Calculated properties

[DD-r2SCANH with spin-orbit coupling] RbHSe (space group R3m): excess of the least direct gap over the band gap by DD-r2SCANH = 0.00 eV
[r2SCAN+rVV10] antimony sulfide bromide (space group Pnma, orthorhombic): hole mass in the heaviest direction = 1.56 mₑ, holes' distance to the next band at their edge = 0.35 eV, electrons' least distance to the next band, among the states near their edge = 0.00 eV, holes' least distance to the next band, among the states near their edge = 0.19 eV, mean mass of the heavier carrier = 1.05 mₑ
[r2SCAN] orthorhombic potassium metaaluminate: density = 2.86 g/cm³, energy above competing phases = -150 meV/atom, cohesive energy = 5.34 eV/atom
[r2SCAN+rVV10] LaBi3S6 (space group P21/m): density = 6.33 g/cm³, energy above competing phases = 21 meV/atom, cohesive energy = 3.99 eV/atom
[r2SCAN+rVV10] aluminum chloride oxide (space group Pca21, orthorhombic): calculated Kane energy of the transition across the least direct gap = 0.86 eV
[HSE06] Cs2CaTa2O7 (space group R-3m): magnetic moment = 0.00 μB per atom
[r2SCAN] YbZn2P2 (space group P-3m1): formation energy = -0.86 eV per atom
[r2SCAN] NaAgSe (space group Pnma, orthorhombic): volume = 21.3 Å³ per atom